a shorted capacitor of polar (Pca21) Hf0.5Zr0.5O2 (001) between RuAl(110) electrodes, 8 cation planes thick, ordered alloy, CsCl-type RuAl strained to fit the film, abrupt single-domain model, polarization counted from cubic fluorite, with 1/2 H added for each outermost cation at its top interface, polarized toward the top interface by LDA on r2SCAN+rVV10 geometries (remark: not checked against measurements; includes any change in the interface's reconstruction) => energy change from the stoichiometric interface (relative to H2 at 0 K, uncorrected) -0.76 eV per H added
slab of Pca2_1 Hf0.5Zr0.5O2(111) in contact on both sides with the (111) surface of short-circuited platinum electrodes, 6 cation planes thick, ordered alloy, fcc Pt strained to fit the film, abrupt single-domain model, polarization counted from cubic fluorite, with 1/2 H added for each outermost cation at its top interface, polarized toward the top interface by r2SCAN+rVV10 (remark: not checked against measurements; an electrode reconstructed; an electrode reconstructed in the reference capacitor; includes any change in the interface's reconstruction) => energy change from the stoichiometric interface (relative to H2 at 0 K, uncorrected) -0.07 eV per H added